DFT results

We ran PBE on TaGeSi [Fdd2] and found that its cell volume per atom is 15.7 Å³/atom.
When a sheet of ZrSSe (two layers, parallel, Se over Zr) is calculated with HSE06 (remark: doubtful), the E_vac − E_CBM is 5.00 eV.